Simulation summary

crystal  space group  theory  energy of mixing from Ge and Sn in the Fd-3m structure [meV/atom]
SnGe  I-4m2  DFT (PBE)  28.38